Within HSE06 hybrid DFT, Sr_Zr in monoclinic zirconium dioxide (charge -1, spin 1/2, about C1 symmetry, nucleus: Zr with 7 O at 2.03 to 2.44 Å, 2.04 Å from the atom with the most spin) (remark: this charge is never the stable one; the isotropic part lacks core polarization) is found to have a Zr-91 spin-dipolar hyperfine constant A_dip (A∥ = A_iso + 2A_dip) of 0.79 MHz. The W_Hf–Si_Hf complex in ordered Hf0.5Zr0.5O2 (Pc, no. 7) (polar orthorhombic phase, Hf and Zr in alternate (001) planes, charge -1, spin 3/2, about C1 symmetry, nucleus: Zr with 7 O at 2.05 to 2.28 Å, 3.42 Å from the atom with the most spin) was studied in DD-PBE0 on HSE06 geometries (remark: hardly checked against measurements for such a metal; the isotropic part lacks core polarization), where its Zr-91 spin-dipolar hyperfine constant A_dip (A∥ = A_iso + 2A_dip) equals -0.29 MHz.